Calculations on rock-salt TbTe ((110) in-plane biaxial strain of +1%) with hybrid DFT (HSE06) yield a magnetic moment of 3.12 μ_B/atom.
Calculations on Pd2CuSn [Pmmn] with DFT (r2SCAN) yield a volumetric mass density of 10.65 g/cm³, an average nearest-neighbor distance of 2.731 Å, a lattice parameter along the a axis of 4.578 Å, a unit cell dimension b of 5.749 Å, a unit cell dimension c of 4.682 Å and a d_min(Pd–any atom) of 2.728 Å. Experiment gives Pd2CuSn (cabriite, Pmmm) a density of 10.73 g/cm³ (X-ray density).
With rev-vdW-DF2, we obtain for BiPOS2 [P4/nmm] a formation energy from the elements of -0.58 eV/atom.
Calculations on Sc2YAlN4 [Cmm2] with DFT (PBEsol) (remark: doubtful: it relaxed to a cell whose proportions differ from the given one's by over 8%) yield a me* of 0.24 mₑ.